Compound	Space group	System	Functional	Remark	Result
gas-phase dissociation LaCl2(OEt) → LaCl(OEt) + Cl	-	-	PBE0-D3(BJ)//ωB97X-D3(BJ)	not checked against measurements	bond dissociation energy at 0 K 5.21 eV
Si3N4 on Si(001)	-	Si atom (bonded to 4 Si at 2.30 to 2.48 Å; 3.5 Å from the defect's centre; 2.6 Å into the Si from the interface) at an N dangling bond (backed by two Si) with added H (charge +2; 0.1 Å into the amorphous Si3N4 from the interface) in a stack	r2SCAN ΔSCF on HSE06 geometries	atoms' shifts narrowly missed their lab check; one small model of the interface; includes a wider rearrangement of the stack; the frozen core made Si's shifts 12% too large in test molecules	core-level Si 2p binding-energy shift (relative to the same atom without the defect) 0.66 eV
W_1 on Hf(0001)	-	-	DFT-PBEsol	the same calculation in r2SCAN+rVV10 missed its lab check on metal adatoms; functionals disagree on its spin	adsorption energy from the free atom (negative if bound) -6.162 eV
amorphous indium-zinc oxide (1:2 In:Zn)	-	Zn atom (neighbours O at 1.84, 1.92 and 1.93 Å; nearest metal Zn at 2.79 Å; 2.15 Å from the defect) at an O vacancy (charge +2; the missing O was bonded to 2 In and 2 Zn; nearest metals Zn at 2.2 Å, In at 2.5 Å, Zn at 2.6 Å, In at 2.6 Å and Zn at 3.3 Å)	LAK ΔSCF on r2SCAN geometries	not checked against measurements; a learned potential made the glass; without the cell's charged background, about 0.2 eV higher per unit of positive charge	core-level Zn 2p binding-energy shift (relative to its element's mean in the defect-free film) 0.86 eV
zinc blende ZnS	-	Rh at the Zn position (Rh_Zn), under the most favourable growth conditions for the dopant, Δμ_Rh = -0.25 eV and Δμ_Zn = -1.07 eV relative to the elemental phases	r2SCAN with HSE06 band edges	not checked against measurements	formation energy with Fermi level in mid gap 1.72 eV
fluorinated anatase TiO2(101), with 10.3 F per nm²	-	reaction Ti(HCOO)3* + F* → Ti vacancy + TiF(HCOO)3(g) at a top Ti atom (originally bonded to 4 O and 2 F), 1.16 nm² cell	ωB97M-V//r2SCAN+rVV10	not checked against measurements	desorption energy of the etch product 3.47 eV
alpha-quartz SiO2	P3221	S on O's site next to Zr on Si's site, charge +3, spin 1/2, about C1 symmetry, nucleus: O with 2 Si at 1.59 to 1.64 Å, 3.88 Å from the atom with the most spin	r2SCAN on HSE06 geometries	-	quadrupole coupling eQVzz/h of ¹⁷O -5.44 MHz; net spin on the atom (in its Voronoi cell) 0.004 electrons
rutile SnO2	P42/mnm	Al on Sn's site next to Al on Sn's site, charge 0, spin 1, about C1 symmetry, nucleus: Sn with 6 O at 2.02 to 2.26 Å, 4.86 Å from the atom with the most spin	DD-PBE0 on HSE06 geometries	the isotropic part lacks core polarization	isotropic ¹¹⁹Sn hyperfine coupling a 50.9 MHz; axial ¹¹⁹Sn hyperfine coupling b (A∥ = a + 2b) 2.52 MHz